First-principles data

Task: estimate the RPBE on r2SCAN+rVV10 geometries result for single palladium adatom on suspended monolayer ZrS2 (1T polytype) without defects (remark: the same calculation in r2SCAN+rVV10 missed its lab check).
Answer: E_b at the lowest-energy site, relative to the free atom (positive = bound) 2.80 eV

Q: What does rev-vdW-DF2 on r2SCAN+rVV10 geometries give for one sodium atom on free-standing monolayer 1H-WSe2 with a vacancy of one tungsten and three of its selenium neighbours (cut from the upper face) (remark: the same calculation in r2SCAN+rVV10 missed its lab check)?
A: The E_b at the lowest-energy site, relative to the free atom (positive = bound) is 2.03 eV, the transition-state energy for penetration relative to the free atom is -0.88 eV, the energy of the most strongly bound site measured from the adatom state on the pristine sheet is -1.51 eV and the saddle-point energy for permeation through the sheet, relative to an adatom on the pristine sheet is -0.36 eV.

Task: estimate the PBEsol on rescaled r2SCAN geometries result for a pair of oxygen interstitials in Al (aluminium) (Fm-3m, no. 225) (108-atom host supercell) (remark: not checked against measurements; takes r2SCAN's k-mesh correction, which is too large for this functional).
Answer: binding energy of the lowest-energy configuration found (positive = attractive) 0.282 eV

Q: What does rev-vdW-DF2 give for one Cu atom on free-standing monolayer 1H-NbS2 with two S vacancies, one in each face and as close as they can be (remark: the same calculation in r2SCAN+rVV10 missed its lab check)?
A: The E_b at the lowest-energy site, relative to the free atom (positive = bound) is 3.51 eV, the transition-state energy for penetration relative to the free atom is -2.28 eV, the most favourable site energy per Cu atom relative to bulk Cu is 0.09 eV, the E_TS for penetration vs. bulk Cu is 1.31 eV, the energy of the most strongly bound site measured from the adatom state on the pristine sheet is -0.20 eV and the saddle-point energy for permeation through the sheet, relative to an adatom on the pristine sheet is 1.02 eV.

Q: What does HSE06+rVV10 on r2SCAN+rVV10 geometries give for Ag adatom on a free-standing InSe monolayer containing a single top-layer Se vacancy (remark: the same calculation in r2SCAN+rVV10 missed its lab check)?
A: The E_b at the lowest-energy site, relative to the free atom (positive = bound) is 1.90 eV, the transition-state energy for penetration relative to the free atom is -0.55 eV, the energy of the most strongly bound site measured from the adatom state on the pristine sheet is -1.14 eV and the saddle-point energy for permeation through the sheet, relative to an adatom on the pristine sheet is 0.21 eV.

Task: estimate the RPBE on r2SCAN+rVV10 geometries result for single tin adatom on suspended monolayer PtSe2 (1T polytype) without defects (remark: the same calculation in r2SCAN+rVV10 missed its lab check; may not be converged).
Answer: E_b at the lowest-energy site, relative to the free atom (positive = bound) 1.47 eV and transition-state energy for penetration relative to the free atom 0.57 eV

Task: estimate the r2SCAN+rVV10 result for single Ni adatom on a free-standing h-BN monolayer containing a single N vacancy (remark: this method missed its lab check).
Answer: E_b at the lowest-energy site, relative to the free atom (positive = bound) 4.91 eV, transition-state energy for penetration relative to the free atom -2.25 eV, most favourable site energy per Ni atom relative to bulk Ni -0.06 eV, E_TS for penetration vs. bulk Ni 2.60 eV, energy of the most strongly bound site measured from the adatom state on the pristine sheet -4.25 eV and saddle-point energy for permeation through the sheet, relative to an adatom on the pristine sheet -1.59 eV

Q: What does rev-vdW-DF2 on r2SCAN+rVV10 geometries give for one Li adatom on free-standing monolayer 1H-MoS2 with two S vacancies, one per face at the closest possible separation, under 2% biaxial tensile strain (remark: the same calculation in r2SCAN+rVV10 missed its lab check)?
A: The E_b at the lowest-energy site, relative to the free atom (positive = bound) is 2.57 eV and the energy of the most strongly bound site measured from the adatom state on the pristine sheet is -0.54 eV.

Q: What does PBEsol on rescaled r2SCAN geometries give for the O-O pair (O off-centre on a vacant Ir site) in Ir (Fm-3m) (108-site supercell, 2.29 Å apart, on lattice sites 2.72 Å apart, sharing no host neighbours, one O beside 2 Ir, one O beside 3 Ir) (remark: the same calculation in r2SCAN missed its lab check on indium's pairs in Cu and Ag; may include binding to the vacancy beside O; the interaction reaches far, so further shells and periodic images may matter)?
A: The E_bind (> 0 attractive, < 0 repulsive) is 0.755 eV.

Task: estimate the RPBE on r2SCAN+rVV10 geometries result for one Ti atom on free-standing monolayer h-BN with a single B vacancy, at 2% biaxial tension (remark: the same calculation in r2SCAN+rVV10 missed its lab check).
Answer: E_b at the lowest-energy site, relative to the free atom (positive = bound) 11.04 eV, transition-state energy for penetration relative to the free atom -9.91 eV, energy of the most strongly bound site measured from the adatom state on the pristine sheet -10.57 eV and saddle-point energy for permeation through the sheet, relative to an adatom on the pristine sheet -9.44 eV

Task: estimate the RPBE on r2SCAN+rVV10 geometries result for one Mn atom on free-standing monolayer 1H-WSe2 with two Se vacancies, one in each face and as close as they can be (remark: the same calculation in r2SCAN+rVV10 missed its lab check).
Answer: E_b at the lowest-energy site, relative to the free atom (positive = bound) 2.22 eV, transition-state energy for penetration relative to the free atom 0.26 eV, energy of the most strongly bound site measured from the adatom state on the pristine sheet -2.31 eV and saddle-point energy for permeation through the sheet, relative to an adatom on the pristine sheet 0.17 eV

Q: What does RPBE on rescaled r2SCAN geometries give for the Ru-P pair (Ru on Cu's site and P on Cu's site) in Cu (Fm-3m) (108-site supercell) (remark: the same calculation in r2SCAN missed its lab check on indium's pairs in Cu and Ag)?
A: The binding energy of the lowest-energy configuration found (positive = attractive) is 0.379 eV.